{"formula": "the gas-phase dissociative ionization e⁻ + CuCp(PMe3) → CuCp⁺ + PMe3 + 2 e⁻", "xc": "r2SCAN-D4//ωB97X-D3(BJ)", "remark": "not checked against measurements", "thermochemical threshold at 0 K [eV]": 9.99}
{"formula": "dissociative attachment of a free electron to FeI(CO) (gas phase, products Fe(CO)⁻ and I)", "xc": "B2GP-PLYP-D3(BJ)//ωB97X-D3(BJ)", "remark": "not checked against measurements", "thermochemical threshold at 0 K [eV]": 3.05}